We ran r2SCAN on CdMgZnSSe2 [Cc] (+1.5% strain along the [010] axis, no transverse cell relaxation) and found that its total energy per atom referenced to zero strain is 1.582 meV/atom and its uniaxial stress (tension positive) is 1.354 GPa. When Ti2RhPtZn2 [P-6m2] is calculated with PET-OMat-S (machine-learned potential) (remark: without LO-TO splitting), the top zone-centre optical mode is 274 cm⁻¹. We ran PBEsol on Mg4SSe3 [Pm-3m] (-0.5% uniaxial strain along [001]) (remark: without LO-TO splitting) and found that its top zone-centre optical mode is 252 cm⁻¹. When the yttrium scandium aluminum nitride YScAl2N4 [P2/m] (under biaxial strain of +2.4% in the (001) plane) is calculated with SCAN, the computed energy band gap is 1.03 eV.